First-principles data

When the transition state in the aqueous oxidation of the Si-B bond of SiH2(OH)-BH3⁻ (a cluster model of boron-doped silicon) by ClO⁻ (3 further explicit waters, etchant at 1 mol/L, one-step oxidation; at this point: Si-O forms, B-O forms, Si-B breaks and O-Cl breaks) is calculated with ωB97M-V/SMD//B3LYP-D4 (remark: continuum solvation is poor at so high a charge), the bond order (Wiberg) of the Si–B linkage to the departing fragment is 0.88, the IAO atomic charge at the Si centre is 0.95 e, the leaving-boron IAO charge is -0.77 e and the Wiberg index of the developing Si···O bond is 0.42.